According to PBEsol, rhombohedral ScGe3O6H3 (R3m) (at p = 6 GPa) has a volume of 11.6 Å^3/atom.